* BaPbHfZrO$_{6}$ [F$\bar{4}$3m]: HSE06 hybrid DFT computed energy band gap 4.34 eV